Calculated properties

PET-MAD, on structures that it relaxed and DFT didn't run on (10-10)-oriented Hf3Ti5V surface [P-62m, #189] (remark: on (10−10), next to Hf and Ti) finished: energy of CH4's fragments side by side by a learned potential, which relaxed the structures = -1.85 eV